DFT results

We ran r2SCAN+rVV10 on Bi4SiSe7 (P-3m1) and found that its G is 23 GPa and its Young's modulus (Y) is 56 GPa.

We ran DFT (r2SCAN) on Ti2PdCu2 (P4/nmm) and found that its G is 68 GPa and its Young's modulus (Y) is 177 GPa.